Simulation summary

Q: What does DD-PBE0 on HSE06 geometries give for a defect pair of Ti on the In site and a native O interstitial in bixbyite In2O3 (charge +2, spin 1/2, on the In site with 6 O at a mean 2.19 Å, about C1 symmetry, nucleus: In with 6 O at 2.09 to 2.27 Å, 2.27 Å from the atom with the most spin) (remark: the isotropic part lacks core polarization)?
A: The Fermi contact hyperfine parameter a of ¹¹⁵In is -19.2 MHz and the anisotropic ¹¹⁵In hyperfine interaction constant b (A∥ = a + 2b) is 0.66 MHz.